First-principles data

[r2SCAN meta-GGA] Al₆Fe₆Cu₃Mn [C2] (remark: doubtful: the cells may be in different spin or electronic states, so their differences needn't come from the stated change): net spin moment = 0.56 μB per atom
[MS-PBEl] MoCl3 [Pm-3m], at 0.5 GPa: reflectance at 589 nm = 5.856 %, real part of the complex refractive index at 589 nm = 0.647, extinction coefficient k at 589 nm = 0.192, real part of the complex refractive index at 193 nm = 1.408, extinction coefficient k at 193 nm = 1.333
[r2SCAN meta-GGA] Ag4PdCu3 [C2/m]: atomic volume = 15.0 Å3/atom
[r2SCAN meta-GGA] ordered Ga₀.₅Al₀.₅Sb [Cm]: heat of formation = -0.23 eV per atom